First-principles data

| Formula | Case | Method | Remark | E_th (thermochemical, 0 K) [eV] |
|---|---|---|---|---|
| dissociation of an isolated MoO2I molecule into MoOI and O⁻ upon capture of a free electron | - | PBE0-D3(BJ)//ωB97X-D3(BJ) | not checked against measurements | 4.65 |
| gas-phase dissociative ionization e⁻ + Et2S2 → CH3CH2SSCH2CH2⁺ (rearranged) + H + 2 e⁻ | parent molecule: diethyl disulfide | CCSD(T)//ωB97X-D3(BJ) | not checked against measurements | 10.50 |
| gas-phase ion-pair formation e⁻ + InBr3(PMe3) → InBr3⁻ + PMe3⁺ + e⁻ | - | ωB97M-V//ωB97X-D3(BJ) | not checked against measurements | 6.79 |
| dissociation of an isolated SbBr2 molecule into SbBr and Br⁻ upon capture of a free electron | - | ωB97M-V//ωB97X-D3(BJ) | not checked against measurements | -0.64 |
| the gas-phase dissociative electron attachment e⁻ + MoOCl(OMe) → MoO(OMe) + Cl⁻ | - | r2SCAN-D4//ωB97X-D3(BJ) | not checked against measurements | 0.79 |
| dissociative ionization of gaseous Ge(O)H2 into GeH2 + O⁺ + 2 e⁻ by electron impact | - | PBE0-D3(BJ)//ωB97X-D3(BJ) | not checked against measurements | 18.26 |
| gas-phase ion-pair formation e⁻ + Mo(NtBu)Br2 → MoBr2⁻ + NtBu⁺ (rearranged) + e⁻ | - | PBE0-D3(BJ)//ωB97X-D3(BJ) | not checked against measurements | 8.12 |
| dissociative ionization of gaseous WS3 into WS2 + S⁺ + 2 e⁻ by electron impact | - | ωB97M-V//ωB97X-D3(BJ) | not checked against measurements; a ground state's spin is unsure | 14.99 |
| gas-phase dissociative electron attachment e⁻ + SiH3(OEt) → SiH3 + OEt⁻ | - | ωB97M-V//ωB97X-D3(BJ) | not checked against measurements | 3.13 |
| gas-phase ion-pair formation e⁻ + MoMeCl5 → MoMeCl4⁺ (rearranged) + Cl⁻ + e⁻ | - | B2GP-PLYP-D3(BJ)//ωB97X-D3(BJ) | not checked against measurements | 6.23 |
| the gas-phase dissociative ionization e⁻ + Ru(CO)3(thf) → Ru(CO)3 + THF⁺ + 2 e⁻ | thf: tetrahydrofuran | ωB97M-V//ωB97X-D3(BJ) | not checked against measurements | 10.44 |
| gas-phase ion-pair formation e⁻ + GeMe3Et → GeMe2Et⁺ + CH3⁻ + e⁻ | - | ωB97M-V//ωB97X-D3(BJ) | not checked against measurements | 9.54 |
| gas-phase EI fragmentation VOBr + e⁻ → [VO]⁺ + Br + 2e⁻ | - | CCSD(T)//ωB97X-D3(BJ) | not checked against measurements; some of this molecule's thresholds have a large triples correction | 11.11 |
| gas-phase dissociative ionization e⁻ + GaMe2(NSi2H6) → GaMe(NSi2H6)⁺ + CH3 + 2 e⁻ | - | CCSD(T)//ωB97X-D3(BJ) | not checked against measurements | 9.54 |
| dissociation of an isolated AlBrI2 molecule into AlI2 and Br⁻ upon capture of a free electron | - | B2GP-PLYP-D3(BJ)//ωB97X-D3(BJ) | not checked against measurements | 0.83 |
| the gas-phase ion-pair formation e⁻ + ZrCl2(OH) → ZrCl2⁺ + OH⁻ + e⁻ | - | B2GP-PLYP-D3(BJ)//ωB97X-D3(BJ) | not checked against measurements | 11.22 |